SiF₄* dissociation into SiF₃* and F* on the Si-terminated C49-TiSi₂(021) surface (a < c < b) by harmonic transition-state theory on r²SCAN+rVV10//rev-vdW-DF2 (remark: the same calculation in rev-vdW-DF2 missed its lab check on barriers; DFT didn't follow the whole path) -> decadic logarithm of the forward rate coefficient in s⁻¹ at 200 °C 6.6, decadic logarithm of the forward rate coefficient in s⁻¹ at 300 °C 7.5, decadic logarithm of the forward rate coefficient in s⁻¹ at 400 °C 8.1, log10(k_rev/s⁻¹) at 300 °C, per site at unit coverages 3.3, log10 of the probability of reaction per surface impingement from the gas at 300 °C -5.7
dissociation of adsorbed RuO(CH₂CHCH₂) into adsorbed Ru(CH₂CHCH₂) and O on Ru(0001) by harmonic transition-state theory on RPBE//rev-vdW-DF2 -> decadic logarithm of the forward rate coefficient in s⁻¹ at 200 °C 12.5, decadic logarithm of the forward rate coefficient in s⁻¹ at 300 °C 12.7, decadic logarithm of the forward rate coefficient in s⁻¹ at 400 °C 12.8, log10(k_rev/s⁻¹) at 300 °C, per site at unit coverages 6.8
the reaction CH3CHCHC* → CH2CHCHC* + H* on Mo(110) by harmonic transition-state theory on r²SCAN+rVV10//rev-vdW-DF2 (remark: the same calculation in rev-vdW-DF2 missed its lab check on barriers) -> decadic logarithm of the forward rate coefficient in s⁻¹ at 200 °C 8.5, decadic logarithm of the forward rate coefficient in s⁻¹ at 300 °C 9.2, decadic logarithm of the forward rate coefficient in s⁻¹ at 400 °C 9.8, log10(k_rev/s⁻¹) at 300 °C, per site at unit coverages 2.2
dissociation of adsorbed CH₃C(CH₃)OH into adsorbed CH₃C(CH₂)OH and H on Ni(111) by harmonic transition-state theory on r²SCAN+rVV10//rev-vdW-DF2 (remark: the same calculation in rev-vdW-DF2 missed its lab check on barriers) -> decadic logarithm of the forward rate coefficient in s⁻¹ at 200 °C 7.7, decadic logarithm of the forward rate coefficient in s⁻¹ at 300 °C 8.7, decadic logarithm of the forward rate coefficient in s⁻¹ at 400 °C 9.3, log10(k_rev/s⁻¹) at 300 °C, per site at unit coverages 4.0
reaction Ta(N(CH3)2)4(NH3)* → Ta(N(CH3)2)4* + NH3* on N-terminated ε-TaN(10-11) by harmonic transition-state theory on r²SCAN+rVV10//rev-vdW-DF2 (remark: the same calculation in rev-vdW-DF2 missed its lab check on barriers) -> decadic logarithm of the forward rate coefficient in s⁻¹ at 200 °C 9.2, decadic logarithm of the forward rate coefficient in s⁻¹ at 300 °C 10.0, decadic logarithm of the forward rate coefficient in s⁻¹ at 400 °C 10.5, log10(k_rev/s⁻¹) at 300 °C, per site at unit coverages -5.9
reaction Ti(CH3CH(CH3)O)2(NH)* → Ti(CH3CH(CH3)O)2* + NH* on N/Ti-terminated TiN(100) by harmonic transition-state theory on rev-vdW-DF2 (remark: this method missed its lab check on barriers) -> decadic logarithm of the forward rate coefficient in s⁻¹ at 200 °C -13.3, decadic logarithm of the forward rate coefficient in s⁻¹ at 300 °C -8.9, decadic logarithm of the forward rate coefficient in s⁻¹ at 400 °C -5.8, log10(k_rev/s⁻¹) at 300 °C, per site at unit coverages 6.6
conversion of the ring species cyclo[CH(SiH)CHCHCHCH]* to cyclo[CH(Si)CHCHCHCH]* with release of H* onto Co/Si-terminated CoSi₂(110) by harmonic transition-state theory on RPBE//rev-vdW-DF2 (remark: the saddle has no imaginary mode on a rigid slab) -> decadic logarithm of the forward rate coefficient in s⁻¹ at 200 °C 13.0, decadic logarithm of the forward rate coefficient in s⁻¹ at 300 °C 13.1, decadic logarithm of the forward rate coefficient in s⁻¹ at 400 °C 13.1, log10(k_rev/s⁻¹) at 300 °C, per site at unit coverages 5.9
loss of one Cl atom from adsorbed RhCl(CO)₂ to the Rh(111) surface, leaving Rh(CO)₂* and Cl*, at a NH precoverage of 4.0 per nm², slab cell with a surface area of 1.01 nm² by harmonic transition-state theory on optB88-vdW//rev-vdW-DF2 (remark: the same calculation in rev-vdW-DF2 missed its lab check on clean surfaces' barriers; may be too fast, as any rise to the separated fragments isn't counted) -> decadic logarithm of the forward rate coefficient in s⁻¹ at 200 °C 7.7, decadic logarithm of the forward rate coefficient in s⁻¹ at 300 °C 8.7, decadic logarithm of the forward rate coefficient in s⁻¹ at 400 °C 9.4, log10(sr) at 300 °C, with sr the reactive sticking coefficient without blocking by the layer 0.0